Computed values

gaseous VCl3I, name: trichloroiodovanadium by binary-encounter-Bethe (BEB) theory on Hartree-Fock orbitals with an ωB97M-V threshold (remark: not checked against measurements; its ionization threshold is unsure; Hartree-Fock's electronic state may differ from DFT's) → total electron-impact ionization cross section at 70 eV 16.4 Å², total electron-impact ionization cross section at 100 eV 15.7 Å², total electron-impact ionization cross section at 200 eV 12.2 Å², total electron-impact ionization cross section at 500 eV 7.04 Å², total electron-impact ionization cross section at 1000 eV 4.24 Å²
polar orthorhombic ZrO2 (space group 29) with cation-site Ga at 6.25% and compensating O vacancies on 1.56% of the O sublattice, (111) growth plane, +2% biaxial strain, disorder represented by a single quasi-random Zr30Ga2O63 supercell by r2SCAN+rVV10 (remark: not checked against measurements) → lattice constant a 5.309 Å, lattice constant b 5.083 Å, lattice constant c 5.100 Å
O vacancy near the interface of a SiO2 layer on top of Si3N4, 2.7 Å from interface 1 in a-SiO2, coordinated by 2 Si by r2SCAN (remark: one site in one model; the same calculation in HSE06 missed its lab check) → effective correlation energy U (charge +1) 0.32 eV, effective correlation energy U (charge 0) 2.56 eV
the gas-phase insertion TiCl4 + SiF2 → Ti(SiClF2)Cl3 by ωB97X-D3(BJ) → reaction entropy at 298 K and 1 bar -147.8 J/(mol K), zero-point contribution to the reaction enthalpy 6.5 kJ/mol
Hf in place of one W atom 4.4 Å below the W(110) surface by RPBE on rescaled rev-vdW-DF2 geometries (remark: the same calculation in rev-vdW-DF2 missed its lab check on pure metals) → substitution energy (Hf taken from solid Hf, W returned to solid W) -0.22 eV
wurtzite-type GaN with calcium substituted on 16.7% and silicon on 16.7% of the cation sites, (0001) growth plane, -2% biaxial strain, disorder represented by a single quasi-random Ga32Ca8Si8N48 supercell by r2SCAN (remark: not checked against measurements) → static permittivity perpendicular to c (at fixed strain) 10.10, static permittivity along c (at fixed strain) 12.26
t-HfO2 (101) slab in vacuum (P42/nmc, 5 cation layers), hkl for a 3.6 × 3.6 × 5.2 Å cell, ε_biax = +3%, bare, symmetry enforced by one-shot HSE06 on r2SCAN+rVV10 orbitals and geometries (remark: this method missed its lab check; keeps its phase only while its symmetry is held; the k-mesh can miss a band edge) → ionisation energy (from the bulk band edge, mean of both faces) 8.14 eV
P21/c HfO2 with 6.25% of the cations replaced by Sc, charge-balanced by O vacancies at 1.56% site concentration, in-plane lattice fixed to the polar phase's (111) plane at +1% biaxial strain, most stable orientation of this phase, one Hf30Sc2O63 special quasirandom structure by r2SCAN+rVV10 → density 10.231 g/cm³, effective polar phonon frequency 344 cm-1
gaseous Rh(Me-amd)(CO)2, name: dicarbonyl(N,N'-dimethylacetamidinato)rhodium by r2SCAN-D4//ωB97X-D3(BJ) (remark: not checked against measurements) → vertical ionization energy 7.47 eV, adiabatic ionization energy 7.11 eV, adiabatic electron affinity 0.54 eV, anion vertical detachment energy 1.47 eV
amorphous 3:2:1 indium-gallium-zinc oxide, In atom (bonded to 6 O at 2.10 to 2.30 Å), pristine, quenched model 2 by HSE06 on r2SCAN geometries (remark: such values missed their lab check, which had only other elements; a learned potential made the glass) → quadrupole coupling C_Q of ¹¹⁵In 263 MHz
gas-phase dissociation GaCl2(OtBu) → GaCl(OtBu) + Cl by r2SCAN-D4//ωB97X-D3(BJ) (remark: not checked against measurements) → bond dissociation energy at 0 K 4.12 eV
O vacancy in the vicinity of the a-InGaZn4O7/a-Al2O3 interface, 6.7 Å from interface 2 in a-InGaZn4O7, coordinated by 1 Ga, 1 In and 1 Zn by r2SCAN (remark: one site in one model; a metastable level in HSE06; the glass itself may hold the carrier; not converged with the cell's size; a lower structure may be missing; the same calculation in HSE06 missed its lab check) → transition level above valence band of amorphous InGaZn4O7 (+2/+1) 1.16 eV
NiSi in Pnma, titanium diffusion by exchange with a vacancy, Ni-substitutional, in a pair with V_Ni, axes chosen so that c > a > b by PBEsol on r2SCAN geometries (remark: the same calculation in r2SCAN missed its lab check; an upper bound) → activation energy of diffusion at a fixed vacancy concentration 1.94 eV
In2O3 in the amorphous state, O atom (bonded to 3 In at 2.11 to 2.14 Å), pristine, quenched model 2 by r2SCAN with semicore states (remark: such values missed their lab check; a learned potential made the glass) → quadrupole coupling C_Q of ¹⁷O 5.00 MHz
aqueous oxidation of the Si-H bond of Si(OSiH3)3-H (a cluster model of silicon's native oxide) by ClO⁻, multistep oxidation in 1 M etchant with 3 extra explicit solvent waters by ωB97M-V/SMD//B3LYP-D4 (remark: this method missed its lab check) → gas-phase electronic part of the Gibbs energy barrier at 25 °C -55.0 kJ/mol, continuum solvation part of the Gibbs energy barrier at 25 °C 50.6 kJ/mol, zero-point part of the Gibbs energy barrier at 25 °C 9.2 kJ/mol, thermal enthalpy part of the Gibbs energy barrier at 25 °C -3.9 kJ/mol, entropic (-TΔS) part of the Gibbs energy barrier at 25 °C 69.9 kJ/mol
gas-phase reaction BH2I → BH2 + I by ωB97M-V//PBE0-D3(BJ) (remark: not checked against measurements) → reaction enthalpy at 298 K 355.2 kJ/mol
a-InGaO (In:Ga = 3:1), In atom (with a share of the trapped electrons; neighbours O at 2.08, 2.11, 2.29 and 2.32 Å; nearest metal In at 2.84 Å; 2.73 Å from the defect) at interstitial H (charge -1; as a hydroxyl; nearest metals In at 2.6 Å, In at 2.6 Å, In at 2.7 Å, Ga at 2.8 Å and Ga at 2.9 Å) by HSE06 on r2SCAN geometries (remark: such values missed their lab check, which had only other elements; a learned potential made the glass; it may ionize in a larger cell; metals trap two of the electrons, and in HSE06 such forms are almost never as stable as charge +1) → quadrupole coupling C_Q of ¹¹⁵In 300 MHz, field-gradient asymmetry η 0.64
Pt2CuIn in P4/mmm, structure optimized with r2SCAN by r2SCAN + spin-orbit coupling + Boltzmann transport with a constant mean free path (remark: not checked against measurements) → transverse orbital magnetoresistance Δρ/ρ (averaged over three axes, with field times mean free path at 100 T nm) 1.9 %, transverse orbital magnetoresistance Δρ/ρ (averaged over three axes, with field times mean free path at 1000 T nm) 55 %, longitudinal orbital magnetoresistance Δρ/ρ (averaged over three axes, with field times mean free path at 100 T nm) 0.74 %, longitudinal orbital magnetoresistance Δρ/ρ (averaged over three axes, with field times mean free path at 1000 T nm) 19 %
SiO2 (amorphous, free surface OH: 1.4 nm⁻²), etch step (*O)3Si(OH) + HF(g) + HF(g) → (*O)2SiF(OH) + *OH + HF(g) (HF breaking the Si-O back bond, with a second HF as the proton's relay), initial coordination shell of the reacting Si: 4 O at 1.62, 1.63, 1.65 and 1.66 Å, scissile bond 1.66 Å, supercell area 1.45 nm² by r2SCAN+rVV10 (remark: one patch of a glass that a learned potential made; one site of one small amorphous model; the surface is metastable, as it has a lower form; charges from the smooth valence density) → Bader charge of the reacting Si atom at the transition state 3.24 e, Bader charge of the reacting O atom at the transition state -1.56 e
Si(100)-2×1 surface with one NH2 and one H per dimer and all NH2 groups aligned on one side of the row, reaction N-H* + AlMe3 → N-AlMe2* + CH4 (first ligand exchange), simulation cell of area 1.18 nm² by r2SCAN+rVV10 → change in the cell's outward dipole (at the transition state, from the surface before the step) -0.08 e Å, Hirshfeld charge of the reacting N atom (at the transition state) -0.30 e, Hirshfeld charge of the reacting H atom (at the transition state) 0.06 e, Hirshfeld charge of the reacting Al atom (at the transition state) 0.46 e, Hirshfeld charge of the reacting C atom (at the transition state) -0.21 e, change in the cell's outward dipole (after the step, with any gaseous product gone, from the surface before the step) 0.18 e Å
(11-21)[1-100] symmetric tilt grain boundary in hcp Re by PBEsol (remark: not checked against measurements) → work of separation 7.44 J/m²
the aqueous cleavage of the Ti-O bond of Ti(OH)3-OSi(OH)3 (a cluster model of a silicate of Ti) by H2O2 (keeping its O-O bond), 3 further explicit waters, etchant at 1 mol/L, a path on which the metal first binds the new group by LC-ωPBE-D3(BJ)/SMD//B3LYP-D4 (remark: this method missed its lab check; the change with temperature is unreliable; a lower path may exist; the metal has fewer neighbors than in many solids, so may react far more easily than its film; the metal may hold too few waters; ωB97M-V's barriers on metals are below measured ones; forms with a further bridge, which can be much lower, were left out) → log10 of the Eyring rate per bond in s⁻¹ (80 °C, 1 mol/L of etchant) 3.7
wz-AlN, (0001) film, 0% epitaxial strain by r2SCAN+rVV10 (remark: not checked against measurements) → static permittivity perpendicular to c (at fixed strain) 7.74, static permittivity along c (at fixed strain) 9.15
surface step Ir(CH2CHCH2)(CO)3* + O* → Ir(CH2CHCH)(CO)3* + OH* on the (211) face of iridium by rev-vdW-DF2 (remark: the barrier may be far too high, as the path may not begin at the reactant's lowest pose; further bonds break past the saddle) → C-H distance in the transition state (breaking bond) 1.50 Å, H-O distance in the transition state (forming bond) 1.18 Å, magnitude of the transition state's imaginary frequency (rigid slab) 1456 cm-1, net Bader charge on the adsorbate in the transition state -1.27 e, zero-point correction to the forward barrier -0.16 eV
single Co adatom on 1 ML pseudomorphic Ni/Cu(100) by PBEsol (remark: the added element's arrangement is assumed) → energy change on exchange with a surface atom 0.166 eV
Al2O3 in R-3c, corundum-type structure, in tension along [2-1-13], other stresses relaxed by r2SCAN (remark: on a k-mesh that may miss the band edges) → calculated band gap (at 10% tensile strain) 6.03 eV, calculated band gap (at 10.6% tensile strain) 5.93 eV, calculated band gap (at 11.2% tensile strain) 5.79 eV, calculated band gap (at 12.5% tensile strain) 5.49 eV
diamond-cubic Ge, titanium hopping between interstitial positions, path: the lowest for long-range travel, charge +1 by r2SCAN (remark: this method missed its lab check) → migration volume (positive if pressure raises the barrier) 11.0 Å³, slope of the migration barrier with tensile biaxial strain in the (001) plane (minimum over orientations) -66 meV/%, slope of the migration barrier with tensile biaxial strain in the (001) plane (maximum over orientations) -60 meV/%, slope of the migration barrier with tensile strain under uniaxial stress along [110] (minimum over orientations) -53 meV/%, slope of the migration barrier with tensile strain under uniaxial stress along [110] (maximum over orientations) -6 meV/%
wurtzite ZnO in P6_3mc, substitutional fluorine on the oxygen site (F_O), charge +1, C3v symmetry, atom: the defect's F, with 4 Zn as neighbours by r2SCAN → single-atom (Einstein) wavenumber (stiffest axis, with all other atoms held) 254 cm-1, single-atom (Einstein) wavenumber (middle axis, with all other atoms held) 252 cm-1, single-atom (Einstein) wavenumber (softest axis, with all other atoms held) 244 cm-1
amorphous 3:1:2 indium-gallium-zinc oxide, O atom (bonded to 3 In at 2.11 to 2.15 Å), pristine, quenched model 5 by r2SCAN (remark: such values missed their lab check; a learned potential made the glass) → quadrupole coupling C_Q of ¹⁷O 4.76 MHz, field-gradient asymmetry η 0.20
gas-phase reaction SnMe3(SiH3) → SnMe2(SiH3) + Me by PBE0-D3(BJ) → Sn-C distance to the leaving ligand in the reactant 2.151 Å, total Wiberg-Mayer bond order to the leaving ligand 0.89, relaxed force constant of the bond that breaks 209 N/m, Bader charge on the leaving ligand in the reactant -0.38 e, electronic dissociation energy to unrelaxed fragments 322 kJ/mol
AlB2-type ScB2, single-crystalline, (10-11) top surface, in-plane current with I ⟂ [-12-10], specularity parameter p = 0 at all surfaces by r2SCAN + a Boltzmann size-effect model (remark: not checked against measurements; its bulk resistivity comes from a calculation that missed its lab check) → thin-film resistivity at 295 K (5 nm thick) 19.3 μΩ cm, thin-film resistivity at 295 K (10 nm thick) 14.3 μΩ cm, thin-film resistivity at 295 K (20 nm thick) 11.5 μΩ cm
dissociative ionization of gas-phase TiHCl by electron impact to give TiH⁺ + Cl + 2e⁻ by CCSD(T)//ωB97X-D3(BJ) (remark: not checked against measurements) → thermochemical threshold energy at 0 K 11.57 eV